DFT results

compound	system	theory	remark	trap energy E_T − E_V for the +2/+1 transition, with E_V of 4H-SiC [eV]	ε(+2/+1) relative to the conduction band minimum of 4H-SiC, measured downward [eV]	+2/+1 CTL referenced to the VBM of amorphous SiO₂ [eV]	trap level (+2/+1) below E_C of a-SiO₂ [eV]
O vacancy in the near-interface region of the SiO₂/4H-SiC stack with polar interfaces, model 3	depth 3.2 Å from interface 1 into amorphous SiO₂, 4H-SiC Si face (0001), site bonded to 2 Si	HSE06	one site in one model; a metastable level; this method missed its lab check	0.74	2.39	3.36	4.12